* monoclinic mercury zinc telluride Hg3Zn4Te7 (No. 8), cadmium-for-zinc substitution (Cd(Zn)) (site 4 of 4), 1 in 12: PET-OMat-S (machine-learned potential) ΔE_sub 0.0 eV
* triclinic H3Sn2PCO3Cl2 (No. 2), arsenic-for-carbon substitution (As(C)), 1 in 4: vdW-DF (remark: doubtful: it includes the strain energy of another functional's geometry) ΔE_sub 3.2 eV
* monoclinic zinc nitride ZnN6 (No. 5), magnesium-for-zinc substitution (Mg(Zn)), 1 in 6: r2SCAN+D3(BJ)-ATM ΔE_sub -2.2 eV
* hexagonal calcium iridium oxide Ca5Ir3O12 (No. 189), hydrogen-for-oxygen substitution (H(O)) (5-fold site), 1 in 24: MACE-MPA-0 (machine-learned potential) ΔE_sub 2.2 eV
* tetragonal intermetallic Mg2TaPt3 (No. 123), zinc-for-magnesium substitution (Zn(Mg)), 1 in 8: HSE06 ΔE_sub 0.3 eV
* 1T-PtSe2 (P-3m1), In substituting for Pt, 1 in 9: r2SCAN+D3(BJ) ΔE_sub 0.2 eV
* In6Ga2As5Sb3 (Cm), P substituting for Sb (site 2 of 3), 1 in 6: r²SCAN ΔE_sub 0.0 eV
* cubic intermetallic Ca4MgAu (No. 216), silver-for-magnesium substitution (Ag(Mg)), 1 in 4: MACE-MPA-0 (machine-learned potential) ΔE_sub -0.3 eV